- ZnGeO3 (Pnma): r2SCAN specific heat (300 K) 0.512 J g⁻¹ K⁻¹
- chalcopyrite MgSnP2, T/K = 300: r2SCAN cutoff frequency for 50% of the phonon heat transport 44 cm^-1, cutoff frequency for 90% of the phonon heat transport 103 cm^-1
- K2NaRhF6 (Fm-3m): r2SCAN ΔEf -2.65 eV atom⁻¹
- wurtzite BeO: r2SCAN mean on-site force constant Φii of Be 275 N/m, mean on-site force constant Φii of O 336 N/m
- SrLaMnNbO6 (Pc): r²SCAN+U and HSE06 (remark: signs depend on the cell's orientation) piezoelectric modulus e31 0.00 C m⁻², piezoelectric modulus e32 -0.16 C m⁻², piezoelectric modulus e33 -0.51 C m⁻², piezoelectric modulus e35 -0.03 C m⁻²
- ZnIn2Te2Se2 (C2), at 600 K: r²SCAN+rVV10 cutoff frequency for 50% of the phonon heat transport 30 cm^-1, cutoff frequency for 90% of the phonon heat transport 61 cm^-1
- YMoN3 (Ama2): r2SCAN rms displacement u_rms of Y along [100] at T = 298 K 0.065 angstrom, root mean square displacement (RMSD) of Y along the crystallographic b axis at 298 K 0.099 angstrom, r.m.s. amplitude of thermal vibration of Y along the c-axis at T = 298 K 0.081 angstrom, rms displacement u_rms of Mo along [100] at T = 298 K 0.056 angstrom, root mean square displacement (RMSD) of Mo along the crystallographic b axis at 298 K 0.058 angstrom, r.m.s. amplitude of thermal vibration of Mo along the c-axis at T = 298 K 0.061 angstrom
- Sr3BiN (P6_3/mmc): r²SCAN and r²SCAN+rVV10 clamped-ion dielectric permittivity ε(∞) 9.14, ionic dielectric constant ε_ion 13.6, refractive index 3.02, birefringence Δn 0.203, reflectivity below the band gap 0.253, electronic part of the polarisability (αel) 25.4 Å³ per formula unit
- Sr3DyRhO6 (R-3c): r2SCAN constant-volume specific heat (Cv, 298 K) 0.365 J g⁻¹ K⁻¹
- Cs2LiVS4 (Fddd): r²SCAN+rVV10 vibrational Helmholtz free energy at 50 K 37 meV atom⁻¹, vibrational Helmholtz free energy at 100 K 31 meV atom⁻¹, vibrational Helmholtz free energy at 200 K 9 meV atom⁻¹, vibrational Helmholtz free energy at 298 K -24 meV atom⁻¹, vibrational Helmholtz free energy at 600 K -163 meV atom⁻¹, vibrational Helmholtz free energy at 1000 K -407 meV atom⁻¹
- BaCu2As2 (I4/mmm): r2SCAN superconducting energy gap 0.97 meV, relative variation of the superconducting energy gap Δ 83 %, λL 68 nm, ξ 53 nm, Sommerfeld constant γ including the electron-phonon factor (1 + λ) 13 mJ/(K² mol of formula units), total density of states at EF (spin up + spin down) 0.52 per eV per atom
- TlTmSe2 (R-3m): HSE06 σ/τ (undoped, 900 K) 0.00050 ×10¹⁸ per Ω m s
- LiClO4·3H2O (P63mc): r²SCAN+rVV10 vibrational Helmholtz free energy at 50 K 176 meV atom⁻¹, vibrational Helmholtz free energy at 100 K 174 meV atom⁻¹, vibrational Helmholtz free energy at 200 K 167 meV atom⁻¹, vibrational Helmholtz free energy at 298 K 154 meV atom⁻¹, vibrational Helmholtz free energy at 600 K 88 meV atom⁻¹, vibrational Helmholtz free energy at 1000 K -43 meV atom⁻¹
- K2TcF6 (P-3m1): r2SCAN vibrational Helmholtz free energy at 50 K 45 meV atom⁻¹, vibrational Helmholtz free energy at 100 K 42 meV atom⁻¹, vibrational Helmholtz free energy at 200 K 25 meV atom⁻¹, vibrational Helmholtz free energy at 298 K -1 meV atom⁻¹, vibrational Helmholtz free energy at 600 K -120 meV atom⁻¹, vibrational Helmholtz free energy at 1000 K -336 meV atom⁻¹
- BaGaSnH (P3m1): r2SCAN per-axis rms displacement of Ba atoms from equilibrium at 0 K 0.041 angstrom, per-axis rms displacement of Ga atoms from equilibrium at 0 K 0.045 angstrom, per-axis rms displacement of Sn atoms from equilibrium at 0 K 0.040 angstrom, per-axis rms displacement of H atoms from equilibrium at 0 K 0.141 angstrom
- Y2Ni2Sn (Immm): r2SCAN superconducting energy gap 0.039 meV, λL 64 nm, ξ 1500 nm, Sommerfeld constant γ including the electron-phonon factor (1 + λ) 11 mJ/(K² mol of formula units), total density of states at EF (spin up + spin down) 0.64 per eV per atom, plasma energy ħω_p 3.6 eV
- β-HfNCl: r²SCAN+rVV10 mean on-site force constant Φii of Hf 341 N/m, mean on-site force constant Φii of N 297 N/m, mean on-site force constant Φii of Cl 84 N/m
- MgGaAlTeSe3 (P1), n-type carriers: HSE06 + spin-orbit coupling maximum PF/τ at 300 K with a Seebeck coefficient of at least 100 μV/K in magnitude 3.1 ×10¹⁰ W/(m K² s), maximum PF/τ at 600 K with a Seebeck coefficient of at least 100 μV/K in magnitude 17 ×10¹⁰ W/(m K² s)
- CsDyCdTe3 (Cmcm), T/K = 300: r²SCAN+rVV10 size of cubic forces relative to harmonic forces in per cent for classical thermal motion 22, % of heat-carrying phonon scattering from 4ph processes 13, off-diagonal contribution to lattice thermal conductivity in percent 7
- SnC2O4 (C2/c): r²SCAN+rVV10 dNN(C–O) 1.24 angstrom, dNN(Sn–O) 2.23 angstrom
- Lu2Si2O7 (P4_32_12): r2SCAN largest ωLO among the polar modes 1084 cm^-1
- Mn3B2 (P4/mbm): PBEsol λep (minority spin) 0.47, transport EPC parameter in the minority spin channel 0.47
- Nb2NiSe2S4 (C2/m), n-type carriers: r²SCAN + spin-orbit coupling (remark: The undoped crystal's own electrons and holes change the coefficient by 10 μV/K or more up to 10²¹ per cm³ at 300 K, up to 10²¹ at 600 K and up to 10²¹ at 900 K, and the second set's often at heavier doping and lower temperature too. Those values hang on the overlap, and on giving electrons and holes the same relaxation time. r2SCAN can close a real gap. HSE06 gives these bands no gap) highest power factor normalised by the relaxation time at 300 K 0.20 ×10¹⁰ W/(m K² s), highest power factor normalised by the relaxation time at 600 K 1.4 ×10¹⁰ W/(m K² s), highest power factor normalised by the relaxation time at 900 K 2.4 ×10¹⁰ W/(m K² s)
- NdIrSi3 (I4mm): HSE06 intrinsic Saa(300 K) 4 μV/K, intrinsic Saa(600 K) 6 μV/K, intrinsic Saa(900 K) 6 μV/K, intrinsic Scc(300 K) 5 μV/K, intrinsic Scc(600 K) 9 μV/K, intrinsic Scc(900 K) 13 μV/K